Calculated properties

Crystal, Space group, Functional, Effective mass of electrons [mₑ]
Tl2TiBr6 (thallium titanium bromide), "Fm-3m, no. 225", r2SCAN+rVV10, 1.70
indium monochloride, "Cmcm, no. 63", r2SCAN+rVV10, 0.38
SnTe3O8, "Ia-3, no. 206", r²SCAN, 0.91
VCsH2Cl8, "C2/m, no. 12", r2SCAN+rVV10, 4.30
Ca2CrRuO6 (calcium chromium ruthenium oxide), "C2/m, no. 12", r2SCAN+U, 1.30
WRb3I2F6, "C2/m, no. 12", r2SCAN+U, 42.00
HgHfS2 (mercury hafnium sulfide), "R3m, no. 160", r2SCAN+rVV10, 0.40
LiMg2ScS4, P2/m, r²SCAN, 0.69